Calculated properties

lone Mn adatom on H/Si(111) with every first-layer Si atom bearing one H, including any reaction with the surface by rev-vdW-DF2 (remark: the same calculation in r2SCAN+rVV10 missed its lab check; an atom lies within the surface; it reacts with the surface, and a lower structure may well be missing) => adsorption energy relative to the isolated gas-phase atom (positive = exothermic) 1.93 eV
single Ag adatom on bare rutile TiO2(110), unreacted with the surface by r2SCAN+rVV10 (remark: this method missed its lab check; depends on the slab's thickness) => adsorption energy relative to the isolated gas-phase atom (positive = exothermic) 1.08 eV
single Fe adatom on hydroxylated monoclinic HfO2(-111), with 2.3 terminal OH and 2.3 bridging OH per nm², unreacted with the surface by rev-vdW-DF2 (remark: the same calculation in r2SCAN+rVV10 missed its lab check) => adsorption energy relative to the isolated gas-phase atom (positive = exothermic) 1.81 eV
isolated Pd adatom on TiN(111) with O adsorbed at full coverage on the would-be N sites of the next layer, unreacted with the surface by r2SCAN+rVV10 (remark: this method missed its lab check; an idealized termination) => adsorption energy relative to the isolated gas-phase atom (positive = exothermic) 1.83 eV
one Bi adatom on hydroxyl-covered α-Al$_2$O$_3$(0001) with a bridging OH coverage of 15.3 per nm², unreacted with the surface by rev-vdW-DF2 (remark: the same calculation in r2SCAN+rVV10 missed its lab check) => adsorption energy relative to the isolated gas-phase atom (positive = exothermic) 0.52 eV
single Al adatom on β-Si3N4(10-10) with 4.5 NH2 and 4.5 NH per nm², unreacted with the surface by HSE06+D3(BJ)//r2SCAN+rVV10 (remark: the same calculation in r2SCAN+rVV10 missed its lab check; may include a change of the surface itself) => adsorption energy relative to the isolated gas-phase atom (positive = exothermic) 1.34 eV